We ran r2SCAN on tetragonal Ba₂OTe (P4/nmm, No. 129) and found that its energy of formation is -2.51 eV per atom.
We ran PBEsol on rhombohedral LiGeP (R3m, No. 160) and found that its energy of formation is -0.33 eV per atom.
We ran rev-vdW-DF2 on hexagonal HfNi₆Al (P6̄m2, No. 187) and found that its energy of formation is -0.45 eV per atom.
We ran PBEsol on monoclinic B₂Al₂PAs₃ (Cm, No. 8) and found that its energy of formation is -0.06 eV per atom.
When cubic Ga₄SbP₃ (P4̄3m, No. 215) is calculated with MS-PBEl, the energy of formation is -0.28 eV per atom.
We ran HSE06 on rhombohedral Zr₂SSeTe₂ (R3m, No. 160) (remark: doubtful: it includes the strain energy of another functional's geometry) and found that its energy of formation is -1.21 eV per atom.
When monoclinic Ba₃RhO₆ (C2/m, No. 12) is calculated with r2SCAN (remark: not the ground state), the energy of formation is -2.10 eV per atom.
When trigonal Fe₂Ga₂Ge (P3̄m1, No. 164) is calculated with PBEsol (remark: not the ground state), the energy of formation is -0.16 eV per atom.
When rhombohedral BeZn₄Se₅ (R3m, No. 160) is calculated with r²SCAN+D3(BJ)-ATM, the energy of formation is -0.83 eV per atom.
When orthorhombic Ga₂AlP₂N (Imm2, No. 44) is calculated with HSE06 (remark: doubtful: it includes the strain energy of another functional's geometry), the energy of formation is -0.56 eV per atom.
As measured, SrAl2O4 (SOL-A) has a formation enthalpy of -559.4 kcal/mol (298 K). We ran AM05 on monoclinic strontium aluminate (SrAl₂O₄) (C2, No. 5) and found that its energy of formation is -3.00 eV per atom.
When cubic Na₃BiS₄ (I4̄3m, No. 217) is calculated with PBEsol, the energy of formation is -0.64 eV per atom.